When Ag_Mo in 2H-MoS2 in P6_3/mmc, hexagonal (under the most favourable growth conditions for the dopant, Δμ_Ag = -0.12 eV and Δμ_Mo = -2.82 eV relative to the elemental phases) is calculated with r2SCAN+rVV10 with HSE06 band edges (remark: not checked against measurements), the formation energy with Fermi level at valence band top (charge +1) is 4.19 eV, the formation energy with Fermi level at valence band top (charge 0) is 4.23 eV, the formation energy with Fermi level at valence band top (charge -1) is 4.86 eV, the formation energy with Fermi level at valence band top (charge -2) is 5.99 eV, the formation energy with Fermi level at valence band top (charge -3) is 7.65 eV and the formation energy with Fermi level in mid gap is 4.12 eV.
When Ni_Al in InAl7N8 in Cm, monoclinic (chemically ordered alloy, host site 2a with 4-fold N coordination, d_avg = 1.91 Å, μ_Ni = -0.6 eV and μ_Al = -3.06 eV vs. the elements) is calculated with r2SCAN with HSE06 band edges (remark: the defect may not keep this charge in a larger cell; an unsure finite-size correction; not checked against measurements), the formation energy with Fermi level at valence band top (charge +3) is 2.27 eV.
We ran r2SCAN with HSE06 band edges on Mg_Ti in anatase TiO2 (under the most favourable growth conditions for the dopant, Δμ_Mg = -5.14 eV and Δμ_Ti = -7.8 eV relative to the elemental phases) (remark: not checked against measurements) and found that its formation energy with Fermi level at valence band top (charge +2) is 1.74 eV, its formation energy with Fermi level at valence band top (charge +1) is 2.52 eV, its formation energy with Fermi level at valence band top (charge -2) is 5.48 eV and its formation energy with Fermi level in mid gap is 1.84 eV.
When Sb on Al's site in Al7BN8 in Cm (an ordered alloy, on the 4b site with 4 N neighbours at a mean 1.90 Å, in the growth that favours it most, with chemical potentials relative to the elements of 0 eV for Sb and -2.23 eV for Al) is calculated with r2SCAN with HSE06 band edges (remark: the host itself is unstable; the chemical potentials are unsure; the defect may not keep this charge in a larger cell; an unsure finite-size correction; not checked against measurements), the formation energy with Fermi level at valence band top (charge -4) is 24.05 eV.
When Mn_i in sinoite (Si2ON2) (best-case growth conditions for incorporation, μ_Mn = -0.2 eV with the elemental standard state as zero) is calculated with r2SCAN with HSE06 band edges (remark: a lower state may be missing; an unsure finite-size correction; not checked against measurements), the formation energy with Fermi level at valence band top (charge +2) is -3.71 eV, the formation energy with Fermi level at valence band top (charge -3) is 21.23 eV, the formation energy with Fermi level at valence band top (charge -4) is 28.16 eV, the formation energy with Fermi level at valence band top (charge -5) is 35.30 eV and the formation energy with Fermi level in mid gap is 2.90 eV.
When interstitial N in monoclinic HfO2 in P21/c (with the pure elements as reservoirs) is calculated with DFT-HSE06 (remark: a lower state may be missing; the guest may have taken a host atom's site; not checked against measurements), the formation energy with Fermi level at valence band top (charge -3) is 14.53 eV.
When K on W's site in 2H-WS2 in P63/mmc (in the growth that favours it most, with chemical potentials relative to the elements of -2.6 eV for K and -2.74 eV for W) is calculated with r2SCAN+rVV10 with HSE06 band edges (remark: the defect may not keep this charge in a larger cell; not checked against measurements), the formation energy with Fermi level at valence band top (charge +1) is 7.49 eV.
When Ca_Sn in tetragonal rutile SnO2 (under the most favourable growth conditions for the dopant, Δμ_Ca = -5.77 eV and Δμ_Sn = -3.41 eV relative to the elemental phases) is calculated with r2SCAN with HSE06 band edges (remark: not checked against measurements), the formation energy with Fermi level at valence band top (charge 0) is 5.51 eV and the formation energy with Fermi level at valence band top (charge -2) is 7.21 eV.
We ran r2SCAN+rVV10 with HSE06 band edges on Cl_i in zinc-blende ZnTe (best-case growth conditions for incorporation, μ_Cl = -1.6 eV with the elemental standard state as zero) (remark: a lower state may be missing; not checked against measurements) and found that its formation energy with Fermi level at valence band top (charge +1) is 1.60 eV, its formation energy with Fermi level at valence band top (charge -1) is 3.36 eV and its formation energy with Fermi level in mid gap is 2.20 eV.
We ran r2SCAN with HSE06 band edges + a hydrogenic model with r2SCAN's band mass on interstitial Mg in diamond-cubic Ge in Fd-3m (in the growth that favours it most, with chemical potentials relative to the elements of -0.53 eV for Mg) (remark: an unsure finite-size correction; a lower state may be missing; not checked against measurements) and found that its formation energy with Fermi level at valence band top (charge +1) is 2.41 eV and its formation energy with Fermi level at valence band top (charge 0) is 3.17 eV.
When Ti_i in tetragonal SnO (best-case growth conditions for incorporation, μ_Ti = -4.3 eV with the elemental standard state as zero) is calculated with r2SCAN+rVV10 with HSE06 band edges (remark: an unsure finite-size correction; a lower state may be missing; not checked against measurements), the formation energy with Fermi level at valence band top (charge +2) is 4.15 eV, the formation energy with Fermi level at valence band top (charge +1) is 4.29 eV and the formation energy with Fermi level in mid gap is 4.42 eV.
We ran r2SCAN with HSE06 band edges on Cr_Ge in zinc-blende GeSi (under the most favourable growth conditions for the dopant, Δμ_Cr = -0.79 eV and Δμ_Ge = 0 eV relative to the elemental phases) (remark: not checked against measurements) and found that its formation energy with Fermi level at valence band top (charge 0) is 3.06 eV, its formation energy with Fermi level at valence band top (charge -1) is 3.83 eV, its formation energy with Fermi level at valence band top (charge -2) is 5.12 eV and its formation energy with Fermi level in mid gap is 3.06 eV.
We ran r2SCAN with HSE06 band edges on B_Si in 4H-SiC (Wyckoff site 2b, coordination number 4 with C ligands, mean distance 1.89 Å, optimal growth conditions for this dopant, elemental-referenced chemical potentials -0.16 eV (B) and -0.59 eV (Si)) (remark: not checked against measurements) and found that its formation energy with Fermi level at valence band top (charge -1) is 2.94 eV and its formation energy with Fermi level in mid gap is 1.37 eV.
We ran r2SCAN+rVV10 with HSE06 band edges on Bi_In in cubic InP in F-43m, cubic (under the most favourable growth conditions for the dopant, Δμ_Bi = 0 eV and Δμ_In = -0.71 eV relative to the elemental phases) (remark: not checked against measurements) and found that its formation energy with Fermi level at valence band top (charge +2) is 0.46 eV, its formation energy with Fermi level at valence band top (charge +1) is 0.65 eV, its formation energy with Fermi level at valence band top (charge 0) is 1.41 eV and its formation energy with Fermi level in mid gap is 1.35 eV.
When Bi on Al's site in CuAu-ordered GaAlAs2 in P-4m2 (an ordered alloy, in the growth that favours it most, with chemical potentials relative to the elements of 0 eV for Bi and -1.2 eV for Al) is calculated with r2SCAN with HSE06 band edges (remark: not checked against measurements), the formation energy with Fermi level at valence band top (charge +2) is 0.38 eV, the formation energy with Fermi level at valence band top (charge +1) is 0.76 eV, the formation energy with Fermi level at valence band top (charge 0) is 1.70 eV and the formation energy with Fermi level in mid gap is 1.69 eV.
When Mo_Al in α-AlF3 (under the most favourable growth conditions for the dopant, Δμ_Mo = 0 eV and Δμ_Al = -5.07 eV relative to the elemental phases) is calculated with r2SCAN with HSE06 band edges (remark: an unsure finite-size correction; not checked against measurements), the formation energy with Fermi level at valence band top (charge +3) is -7.27 eV and the formation energy with Fermi level at valence band top (charge +2) is -6.47 eV.
We ran r2SCAN with HSE06 band edges on interstitial Co in BN in F-43m (in the growth that favours it most, with chemical potentials relative to the elements of 0 eV for Co) (remark: a lower state may be missing; not checked against measurements) and found that its formation energy with Fermi level at valence band top (charge +1) is 9.61 eV, its formation energy with Fermi level at valence band top (charge 0) is 13.25 eV, its formation energy with Fermi level at valence band top (charge -1) is 17.15 eV and its formation energy with Fermi level in mid gap is 12.50 eV.
When As_N in ScAl7N8 in Cm, monoclinic (chemically ordered alloy, host site 2a with 4-fold Al coordination, d_avg = 1.94 Å, in the growth limit that most favors the defect, μ_As = 0 eV and μ_N = -1.17 eV vs. the elements) is calculated with r2SCAN with HSE06 band edges (remark: an unsure finite-size correction; the host itself is unstable; the chemical potentials are unsure; not checked against measurements), the formation energy with Fermi level at valence band top (charge +6) is -1.35 eV.
We ran r2SCAN with HSE06 band edges on P_i in bixbyite Dy2O3 (P chemical potential of 0 eV relative to its elemental reference) (remark: a lower state may be missing; the guest's 4f shell is frozen; not checked against measurements) and found that its formation energy with Fermi level at valence band top (charge +2) is -2.10 eV, its formation energy with Fermi level at valence band top (charge +1) is 0.60 eV, its formation energy with Fermi level at valence band top (charge 0) is 4.55 eV, its formation energy with Fermi level at valence band top (charge -1) is 7.94 eV, its formation energy with Fermi level at valence band top (charge -2) is 12.22 eV and its formation energy with Fermi level at valence band top (charge -3) is 15.95 eV.
We ran r2SCAN+rVV10 with HSE06 band edges on P_As in As2Se3 in C2/m, monoclinic (4i Wyckoff site, 3 Se neighbours, mean distance 2.47 Å, most favourable growth conditions, Δμ_P = -0.14 eV and Δμ_As = -0.28 eV relative to the elemental phases) (remark: not checked against measurements) and found that its formation energy with Fermi level at valence band top (charge 0) is 0.20 eV, its formation energy with Fermi level at valence band top (charge -2) is 1.99 eV, its formation energy with Fermi level at valence band top (charge -3) is 3.48 eV, its formation energy with Fermi level at valence band top (charge -4) is 3.90 eV and its formation energy with Fermi level in mid gap is 0.20 eV.
When Cu_Zr in ferroelectric orthorhombic ZrO2 (under the most favourable growth conditions for the dopant, Δμ_Cu = -0.47 eV and Δμ_Zr = -8.99 eV relative to the elemental phases) is calculated with r2SCAN with HSE06 band edges (remark: not checked against measurements), the formation energy with Fermi level at valence band top (charge -2) is 6.41 eV, the formation energy with Fermi level at valence band top (charge -3) is 10.12 eV and the formation energy with Fermi level in mid gap is 0.91 eV.
When Na_i in wurtzite InN in P6_3mc, hexagonal (Na chemical potential of -0.84 eV relative to its elemental reference) is calculated with r2SCAN with HSE06 band edges + a hydrogenic model with r2SCAN's band mass (remark: an unsure finite-size correction; a lower state may be missing; not checked against measurements), the formation energy with Fermi level at valence band top (charge 0) is 1.30 eV.
When W_Nb in trigonal LiNbO3 (under the most favourable growth conditions for the dopant, Δμ_W = 0 eV and Δμ_Nb = -2.36 eV relative to the elemental phases) is calculated with r2SCAN with HSE06 band edges (remark: the defect may not keep this charge in a larger cell; not checked against measurements), the formation energy with Fermi level at valence band top (charge -2) is 10.09 eV.
When interstitial Ta in hexagonal La2O3 in P-3m1 (in the growth that favours it most, with chemical potentials relative to the elements of 0 eV for Ta) is calculated with r2SCAN with HSE06 band edges (remark: a lower state may be missing; an unsure finite-size correction; not checked against measurements), the formation energy with Fermi level at valence band top (charge +5) is -12.48 eV, the formation energy with Fermi level at valence band top (charge +4) is -9.01 eV and the formation energy with Fermi level in mid gap is 0.73 eV.
We ran r2SCAN+rVV10 with HSE06 band edges + a hydrogenic model with r2SCAN's band mass on interstitial P in rhombohedral Sb2Te3 in R-3m (in the growth that favours it most, with chemical potentials relative to the elements of 0 eV for P) (remark: an unsure finite-size correction; a lower state may be missing; not checked against measurements) and found that its formation energy with Fermi level at valence band top (charge 0) is 1.96 eV.
When Si_In in ZnInGaO4 in R3m, rhombohedral (under the most favourable growth conditions for the dopant, Δμ_Si = -3.15 eV and Δμ_In = -0.02 eV relative to the elemental phases) is calculated with r2SCAN with HSE06 band edges + a hydrogenic model with r2SCAN's band mass (remark: not checked against measurements), the formation energy with Fermi level at valence band top (charge 0) is 2.13 eV.
We ran r2SCAN with HSE06 band edges on interstitial Cr in diamond cubic Si in Fd-3m (in the growth that favours it most, with chemical potentials relative to the elements of -0.79 eV for Cr) (remark: a lower state may be missing) and found that its formation energy with Fermi level at valence band top (charge +1) is 1.84 eV, its formation energy with Fermi level at valence band top (charge 0) is 2.77 eV, its formation energy with Fermi level at valence band top (charge -1) is 4.02 eV, its formation energy with Fermi level at valence band top (charge -2) is 5.75 eV and its formation energy with Fermi level in mid gap is 2.41 eV.
We ran r2SCAN+rVV10 with HSE06 band edges on P_i in cubic GaSb (best-case growth conditions for incorporation, μ_P = -0.61 eV with the elemental standard state as zero) (remark: an unsure finite-size correction; not converged with the cell's size; a lower state may be missing; not checked against measurements) and found that its formation energy with Fermi level at valence band top (charge 0) is 3.21 eV and its formation energy with Fermi level in mid gap is 3.21 eV.
We ran r2SCAN with HSE06 band edges on In_Al in YAG (Y3Al5O12) in Ia-3d, cubic (16a site, 6-fold coordinated by O, average neighbour distance 1.92 Å, at the chemical potentials giving the lowest formation energy, μ_In = -2.98 eV and μ_Al = -6.85 eV referenced to the elements) (remark: not checked against measurements) and found that its formation energy with Fermi level at valence band top (charge 0) is 0.42 eV and its formation energy with Fermi level in mid gap is 0.42 eV.
When As_Cd in zinc-blende CdS (under the most favourable growth conditions for the dopant, Δμ_As = 0 eV and Δμ_Cd = -1.28 eV relative to the elemental phases) is calculated with r2SCAN with HSE06 band edges (remark: not checked against measurements), the formation energy with Fermi level at valence band top (charge +2) is -0.32 eV, the formation energy with Fermi level at valence band top (charge +1) is 0.01 eV and the formation energy with Fermi level in mid gap is 1.06 eV.
When Zn_i in B-Ta2O5 in C2/c, monoclinic (best-case growth conditions for incorporation, μ_Zn = 0 eV with the elemental standard state as zero) is calculated with r2SCAN with HSE06 band edges (remark: a lower state may be missing; not checked against measurements), the formation energy with Fermi level at valence band top (charge +2) is -6.38 eV and the formation energy with Fermi level in mid gap is -1.64 eV.
When Be_Ge in GeSi3 in P-4m2, tetragonal (ordered alloy, under the most favorable growth conditions for the defect, Δμ_Be = 0 eV and Δμ_Ge = 0 eV relative to the elemental phases) is calculated with r2SCAN with HSE06 band edges (remark: not checked against measurements), the formation energy with Fermi level at valence band top (charge -2) is 2.80 eV and the formation energy with Fermi level in mid gap is 1.88 eV.